Computed values

r2SCAN run on orthorhombic CoZrSi (space group Pnma, No. 62), germanium atom occupying a silicon lattice site, with 25% germanium finished: a = 6.477 Å, lattice constant b = 3.862 Å, unit cell dimension c = 7.102 Å, average bond length at the dopant site (9 nearest neighbors) = 2.622 Å, lattice volume change on a per-atom basis = 1.204 %
MVS run on orthorhombic In2PtBa (110) surface (space group Cmcm, No. 63), 8.4-Å-thick slab finished: vacuum work function = 3.5 eV